Computed values

According to r²SCAN+rVV10, ScTe4 (No. 124) has a B_0 of 30 GPa. At the r2SCAN level, La2Ag3Zn4Ga (No. 115) shows a B_0 of 76 GPa. At the r2SCAN level, SrLuCuSe3 (No. 63) shows a B_0 of 54 GPa. At the r2SCAN level, ErNiGa4 (No. 63) shows a B_0 of 102 GPa. At the r2SCAN level, Y4AsP2S (No. 10) shows a B_0 of 90 GPa. At the r2SCAN level, Ti2Pt9Sn (P4/mmm) shows a B_0 of 241 GPa. According to r2SCAN, Ba2CuScO4 (P4/mmm) has a B_0 of 97 GPa. At the r²SCAN+rVV10 level, La3SbN (P4/mbm) shows a B_0 of 80 GPa. According to r2SCAN, PdAg2Bi (No. 216) has a B_0 of 99 GPa. According to r²SCAN+U, ScHfWO6 (No. 102) has a B_0 of 221 GPa. At the r2SCAN level, Ti2AuN (No. 166) shows a B_0 of 189 GPa. According to r2SCAN, Cs2Co3S4 (No. 72) has a B_0 of 34 GPa.